Formula & Space group & System & Functional & Remark & Vertical emission energy for radiative electron capture at charge state +1 [eV] & Vertical defect-to-conduction-band transition energy, initial charge 0 [eV] \\
\hline
monoclinic HfO2 & P21/c & Se on O's site, on the O site with 3 Hf neighbours at a mean 2.08 Å, net spin 1 μB at charge +1 and 0 μB at charge 0 & r2SCAN & it has rearranged away from the named sites; one charge is never the lowest (negative U); such energies were too low in their lab check & 2.19 & 4.18 \\